Calculated properties

r2SCAN meta-GGA gives interstitial H near the interface of SiO2 on Si0.5Ge0.5(001) strained to Si (0.9 Å into the amorphous SiO2 from interface 2, bonded to 1 O at charge +1, bonded to 1 Si at charge -1) (remark: one site in one model; its rebonding leaves an atom further out short of a bond; the same calculation in HSE06 missed its lab check) an E(0/-1) − E$_{V}$, with E$_{V}$ of Si$_{0.5}$Ge$_{0.5}$ of 0.23 eV. r2SCAN meta-GGA predicts that N on Si's site near the interface of pseudomorphic Si0.5Ge0.5 on Si(001) (3.1 Å into the Si from interface 1) (remark: one site in one model; the same calculation in HSE06 missed its lab check) has an E(0/-1) − E$_{V}$, with E$_{V}$ of Si$_{0.5}$Ge$_{0.5}$ of 0.17 eV.